Calculations on DyCuPb (P63mc) with r2SCAN meta-GGA yield an unscreened intraband plasma energy of 2.03 eV, a lowest unscreened intraband plasma energy over electric-field directions of 1.38 eV, a lowest plasmon energy of 13.38 eV, a percentage of solar radiation absorbed by an opaque slab of 48 %, a fraction of daylight transmitted by a 10-nm-thick film of 16 % and a width of the hyperbolic region of 0.00 eV.